low-cristobalite SiO2(101) with 4.9 NH2 per square nanometre, etch step (*O)3Si(NH2) + HF(g) → (*O)3SiF + NH3(g) (HF replacing NH2, with a neighbouring group of the surface as the proton's relay), simulation cell of 1.63 nm² by transition-state theory on HSE06-D3(BJ)//r2SCAN+rVV10 (remark: r2SCAN+rVV10 missed its lab check on barriers; the surface is metastable, as it has a lower form) => log10 reaction rate (s⁻¹ per free site, from gas, 1 Torr, 250 °C) -5.7, log10 reaction rate (s⁻¹ per free site, from gas, 1 Torr, 600 °C) -3.0, log10 of the forward rate constant (s⁻¹) at 25 °C, starting from the adsorbed reactant -10.8, log10 of the forward rate constant (s⁻¹) at 250 °C, starting from the adsorbed reactant -1.2, log10 of the forward rate constant (s⁻¹) at 600 °C, starting from the adsorbed reactant 3.8
H-terminated Ge(110) with one H per top-layer Ge atom, etch step Br2(g) → Br (on a further H) + Br (on the site's own Ge and its neighbour Ge), with the surface's Ge-Ge (the named bond) and Ge-Ge and Ge-H parted, which frees HBr (the first reaction of Br2 near the Ge-Ge back bond of (*Ge)(*GeH)GeBr2; once the site has reacted with 1 HBr), surface area of 1.36 nm² per cell by transition-state theory on RPBE//r2SCAN+rVV10 (remark: r2SCAN+rVV10 missed its lab check on barriers; a lower path may exist; another bond may react more easily) => log10 of the rate per empty site in s⁻¹ for gas-phase reactant at 1 Torr crossing the barrier at 25 °C -7.0, log10 of the rate per empty site in s⁻¹ for gas-phase reactant at 1 Torr crossing the barrier at 250 °C -3.0, log10 of the rate per empty site in s⁻¹ for gas-phase reactant at 1 Torr crossing the barrier at 600 °C -0.7
Si(110) surface with each topmost Si atom bonded to one F atom, etch step (*Si)SiF3 + H2O(g) → *SiH + SiF3(OH)(g) (H2O breaking the last Si-Si back bond; once the site has reacted with 2 F2), simulation cell of 1.25 nm² by transition-state theory on rev-vdW-DF2//r2SCAN+rVV10 (remark: r2SCAN+rVV10 missed its lab check on barriers) => log10 reaction rate (s⁻¹ per free site, from gas, 1 Torr, 25 °C) -11.3, log10 reaction rate (s⁻¹ per free site, from gas, 1 Torr, 250 °C) -6.0, log10 reaction rate (s⁻¹ per free site, from gas, 1 Torr, 600 °C) -3.1, log10 of the forward rate constant (s⁻¹) at 25 °C, starting from the adsorbed reactant -5.4, log10 of the forward rate constant (s⁻¹) at 250 °C, starting from the adsorbed reactant 0.8